First-principles data

[PBE+D3(BJ)] bismuth(III) selenide [#62], -1.6% biaxial strain in the (010) plane: longest center-to-vertex distance in the Se coordination polyhedron = 3.097 Å, (010) out-of-plane strain = 1.215 %
[r²SCAN] half-Heusler PdMnSb: electronic density of states near the Fermi level (within about 0.2 eV) = 0.300 states/eV per atom, Fermi-surface average of vF = 8.597 10⁵ m/s, near-EF spin polarization = 35.52 %, largest atomic spin magnetic moment = 4.190 Bohr magnetons; vs measured: ordered moment 3.95 μB (half-Heusler, for Mn, spin moment only, XMCD sum rules)
[GGA-PBE] Sn3Si5 [C2/c], -3.6% uniaxial strain along [100], other dimensions held: mean nearest-neighbour (NN) spacing = 2.427 Å, distance from silicon to the closest atom in its first coordination shell = 2.329 Å, longest center-to-vertex distance in the Si coordination polyhedron = 2.616 Å
[SevenNet-l3i5+D3(BJ) (machine-learned potential)] InAlO₃ [#155]: lowest q = 0 optical phonon frequency ν_opt (minus sign if imaginary) = 147.3 cm-1